First-principles data

When SrSnI4 (C2/m) is calculated with HSE06, the calculated band gap is 2.84 eV.
We ran DD-r²SCANH on NaAlS2 (I-42d) and found that its calculated band gap is 5.97 eV.
When Mg4FeH6 (Cmmm) is calculated with HSE06, the calculated band gap is 1.41 eV.
When RbMoO2F3 (Imma) is calculated with r²SCAN+rVV10, the calculated band gap is 3.91 eV.
We ran HSE06+D3 on B2Se2S (Cmcm) and found that its calculated band gap is 2.05 eV.
When RbNbS3 (P6_3mc) is calculated with HSEsol, the calculated band gap is 0.89 eV.
When NaCoRuCl6 (P312) is calculated with r²SCAN+U+rVV10, the calculated band gap is 0.56 eV.
When Nb2IrB2 (P4/mnc) (no spin) is calculated with PBE, the calculated band gap is 0.00 eV.
When KSiBO4 (Cm) is calculated with DD-r²SCANH, the calculated band gap is 9.34 eV.
We ran HSE06 on Mg2HgZnPo4 (I-4) and found that its calculated band gap is 0.72 eV.
We ran PBEsol on KSi2BO6 (P1) and found that its calculated band gap is 5.24 eV.
We ran HSE06 on NiI4 (C2/m) and found that its calculated band gap is 0.68 eV.